amorphous HfO$_2$ surface with an OH density of 6.7 nm⁻², reaction O-H* + Hf(NMe2)4 → O-Hf(NMe2)3* + HNMe2 (Hf(NMe2)4 = tetrakis(dimethylamido)hafnium) at a full inhibitor layer of phenylphosphonic acid (bound by PhPO3H2 + OH* → PC6H5O3* + H* + H2O; 3.3 per nm²), less one molecule per cell,, cell footprint 1.19 nm²
functional: optB88-vdW//r2SCAN+rVV10
remark: not checked against measurements; one patch of a glass that a learned potential made
transition-state energy relative to the separated reactants: -0.69 eV
E$_{TS}$ − E$_{IS}$, with the adsorbed state as initial state (IS): 0.62 eV
inhibitor-induced shift in transition-state energy (inhibited minus uninhibited surface, each at its best site): 1.32 eV
ΔE, separated reactants → adsorbed products: -1.58 eV
reaction energy including product desorption, relative to the separated reactants: -2.54 eV